## trigonal Cd$_{2}$PbCl$_{6}$ in P$\bar{3}$1m, #162
AFQMC on cohesion (with the RPA's size correction) results
cohesive energy by AFQMC: 2.89 eV per atom
share of the cohesive energy that comes from correlation: 34.2 %

## tetragonal Ga$_{2}$ZnGeAs$_{4}$ in I$\bar{4}$2m, #121
AFQMC on cohesion (with the RPA's size correction) results
cohesive energy by AFQMC: 3.201 eV per atom
share of the cohesive energy that comes from correlation: 52 %

## Sr2ZnP2 in I4/mmm
AFQMC on cohesion (with the RPA's size correction) results
cohesive energy by AFQMC: 3.309 eV per atom
share of the cohesive energy that comes from correlation: 41 %

## trigonal Cd$_{2}$BaCl$_{6}$ in P$\bar{3}$1m, #162
AFQMC on cohesion (with the RPA's size correction) results
cohesive energy by AFQMC: 3.235 eV per atom
share of the cohesive energy that comes from correlation: 25 %

## trigonal Zn$_{2}$PbF$_{6}$ in P$\bar{3}$1m, #162
AFQMC on cohesion (with the RPA's size correction) results
cohesive energy by AFQMC: 3.81 eV per atom
share of the cohesive energy that comes from correlation: 31.1 %

## GeSiON2 in Cm
AFQMC on cohesion (with the RPA's size correction) results
cohesive energy by AFQMC: 5.504 eV per atom
share of the cohesive energy that comes from correlation: 39 %

## cubic NbYBa$_{2}$O$_{6}$ in Fm$\bar{3}$m, #225
AFQMC on cohesion (with the RPA's size correction) results
cohesive energy by AFQMC: 6.615 eV per atom
share of the cohesive energy that comes from correlation: 36 %

## cubic perovskite MgAgF$_{3}$ in Pm$\bar{3}$m, #221
AFQMC on cohesion (with the RPA's size correction) results
cohesive energy by AFQMC: 4.161 eV per atom
share of the cohesive energy that comes from correlation: 26 %

## rock-salt MgSe
AFQMC on cohesion (with the RPA's size correction) results
cohesive energy by AFQMC: 3.59 eV per atom
share of the cohesive energy that comes from correlation: 34 %
experimental value: MgSe (phase not stated): cohesive energy = 662 kJ/mol (heats of formation)

## In2AlAsS3 in Cm
AFQMC on cohesion (with the RPA's size correction) results
cohesive energy by AFQMC: 3.702 eV per atom
share of the cohesive energy that comes from correlation: 41 %

## rhombohedral ordered Hg$_{0.5}$Cd$_{0.5}$Se$_{0.5}$S$_{0.5}$ in R3m, #160
AFQMC on cohesion (with the RPA's size correction) results
cohesive energy by AFQMC: 2.326 eV per atom
share of the cohesive energy that comes from correlation: 48 %

## orthorhombic NaGe$_{2}$N$_{3}$ in Cmc2$_{1}$, #36
AFQMC on cohesion (with the RPA's size correction) results
cohesive energy by AFQMC: 4.30 eV per atom
share of the cohesive energy that comes from correlation: 49.5 %

## chalcopyrite BeSiAs$_{2}$ in I$\bar{4}$2d, #122
AFQMC on cohesion (with the RPA's size correction) results
cohesive energy by AFQMC: 3.85 eV per atom
share of the cohesive energy that comes from correlation: 43 %

## ZnAlAsS in R3m
AFQMC on cohesion (with the RPA's size correction) results
cohesive energy by AFQMC: 3.559 eV per atom
share of the cohesive energy that comes from correlation: 39 %

## tetragonal Mg$_{2}$PbF$_{6}$ in P4/mmm, #123
AFQMC on cohesion (with the RPA's size correction) results
cohesive energy by AFQMC: 4.634 eV per atom
share of the cohesive energy that comes from correlation: 28 %

## monoclinic ordered ZnSiAs$_{0.5}$P$_{1.5}$ in C2, #5
AFQMC on cohesion (with the RPA's size correction) results
cohesive energy by AFQMC: 3.58 eV per atom
share of the cohesive energy that comes from correlation: 48 %

## rhombohedral InF$_{3}$ in R$\bar{3}$c, #167
AFQMC on cohesion (with the RPA's size correction) results
cohesive energy by AFQMC: 4.05 eV per atom
share of the cohesive energy that comes from correlation: 30.1 %
experimental value: cohesive energy = 4.31 eV per atom (heats of formation)

## chalcopyrite CdSiAs$_{2}$
AFQMC on cohesion (with the RPA's size correction) results
cohesive energy by AFQMC: 3.12 eV per atom
share of the cohesive energy that comes from correlation: 52.6 %

## zinc-blende ZnS in F$\bar{4}$3m, #216
AFQMC on cohesion (with the RPA's size correction) results
cohesive energy by AFQMC: 3.206 eV per atom
share of the cohesive energy that comes from correlation: 37 %
experimental value: cohesive energy = 609 kJ/mol (zinc blende)

## monoclinic CsSbO$_{2}$ in C2/c, #15
AFQMC on cohesion (with the RPA's size correction) results
cohesive energy by AFQMC: 3.90 eV per atom
share of the cohesive energy that comes from correlation: 53 %

## monoclinic Sb$_{2}$O$_{5}$ in C2/c, #15
AFQMC on cohesion (with the RPA's size correction) results
cohesive energy by AFQMC: 4.13 eV per atom
share of the cohesive energy that comes from correlation: 58 %
experimental value: cohesive energy = 4.2 eV per atom

## triclinic AlSrSi$_{5}$O$_{2}$N$_{7}$ in P1, #1
AFQMC on cohesion (with the RPA's size correction) results
cohesive energy by AFQMC: 6.02 eV per atom
share of the cohesive energy that comes from correlation: 34 %

## GaAs
AFQMC on cohesion (with the RPA's size correction) results
cohesive energy by AFQMC: 3.39 eV per atom
share of the cohesive energy that comes from correlation: 48.9 %
experimental value: cohesive energy = 3.38 eV per atom (four-coordinate structure)

## tetragonal Al$_{2}$ZnGeN$_{4}$ in I$\bar{4}$2m, #121
AFQMC on cohesion (with the RPA's size correction) results
cohesive energy by AFQMC: 4.976 eV per atom
share of the cohesive energy that comes from correlation: 41 %

## LiGe2N3 in Cmc21
AFQMC on cohesion (with the RPA's size correction) results
cohesive energy by AFQMC: 4.51 eV per atom
share of the cohesive energy that comes from correlation: 48 %

## hexagonal SiSb in P$\bar{6}$m2, #187
AFQMC on cohesion (with the RPA's size correction) results
cohesive energy by AFQMC: 3.63 eV per atom
share of the cohesive energy that comes from correlation: 54 %

## monoclinic ordered Sr$_{0.5}$Ca$_{0.5}$O$_{2}$ in C2, #5
AFQMC on cohesion (with the RPA's size correction) results
cohesive energy by AFQMC: 4.52 eV per atom
share of the cohesive energy that comes from correlation: 45 %

## tetragonal HgLi$_{2}$Cl$_{4}$ in I$\bar{4}$2m, #121
AFQMC on cohesion (with the RPA's size correction) results
cohesive energy by AFQMC: 2.83 eV per atom
share of the cohesive energy that comes from correlation: 29.2 %

## rhombohedral ordered K$_{1.5}$Li$_{1.5}$P in R$\bar{3}$m, #166
AFQMC on cohesion (with the RPA's size correction) results
cohesive energy by AFQMC: 2.35 eV per atom
share of the cohesive energy that comes from correlation: 45.7 %

## rhombohedral Al$_{2}$MgSe$_{2}$S$_{2}$ in R$\bar{3}$m, #166
AFQMC on cohesion (with the RPA's size correction) results
cohesive energy by AFQMC: 4.182 eV per atom
share of the cohesive energy that comes from correlation: 33 %

## Al2SiS in I-42d
AFQMC on cohesion (with the RPA's size correction) results
cohesive energy by AFQMC: 4.20 eV per atom
share of the cohesive energy that comes from correlation: 36 %

## tetragonal Ga$_{2}$SiTe in I$\bar{4}$2d, #122
AFQMC on cohesion (with the RPA's size correction) results
cohesive energy by AFQMC: 3.44 eV per atom
share of the cohesive energy that comes from correlation: 45 %